| Crystal | Space group | System | Functional | Remark | Result |
|---|---|---|---|---|---|
| ScAl₂InO₆ | #146 | V(Al) (q = 0) (site 1 of 2), 40-atom cell, chemical potentials of the pure elements | PBEsol | - | ΔE_f 12.53 eV |
| Sn₅ZnO₆ | #6 | 2D sheet, 1-layer | LDA | doubtful | electron affinity 2.60 eV |
| CaGa (100) surface | #63 | 7.9 Å thin film | PBEsol | - | mean nearest-neighbour (NN) spacing 2.826 Å; vertical distance between the film's topmost and bottommost nuclei 6.065 Å; shortest interatomic distance 2.560 Å |
| PtPd3Ni2Si3 | Amm2 | (010) surface, 5.3 Å film | PBEsol | - | surface energy σ 2.14 J m-2 |
| ordered Hf₀.₅Ti₀.₅C | #123 | - | r²SCAN | - | DOS within ~0.4 eV of E_F 0.132 states/eV per atom |
| TaNbAsP | Imm2 | - | PBEsol | - | DOS within ~0.2 eV of E_F 0.163 states/eV per atom; average Fermi velocity 3.514 10⁵ m/s |
| Nb₂WVO₈ (010) surface | #35 | 3.4 Å thin film | PBEsol | not the ground state | density of states at the Fermi energy 0.404 states/eV per atom; degree of spin polarisation around E_F 47.22 %; max. atomic spin moment m_s 1.769 μ_B |
| ordered AgGaS₁.₅Te₀.₂₅Se₀.₂₅ | #1 | - | LDA | doubtful: it includes the strain energy of another functional's geometry | alloy formation enthalpy from the C2 parent compounds Ag₂Ga₂S₃Se and Ag₂Ga₂S₃Te 2.289 meV atom⁻¹ |